{"formula": "tetragonal AuCs2I7", "sg": "I4/mmm", "xc": "r2SCAN+rVV10", "ΔH_f [eV per atom]": -0.77}